First-principles data

Y₂IrO₆ (space group P2₁/c) by DFT-r2SCAN (remark: without scattering by spins) → lattice contribution to the thermal conductivity along a at 300 K (Boltzmann transport, r2SCAN functional) 4.00 W/(m·K), phonon thermal conductivity along b at 300 K from r²SCAN Boltzmann transport calculations 4.88 W/(m·K), c-axis lattice thermal conductivity at 300 K from the Boltzmann transport equation with r2SCAN 2.60 W/(m·K), isotope-pure κph at T = 300 K, averaged over directions (BTE, r2SCAN) 3.75 W/(m·K), largest eigenvalue of κ_lat (r2SCAN, phonon BTE, T = 300 K) 4.88 W/(m·K)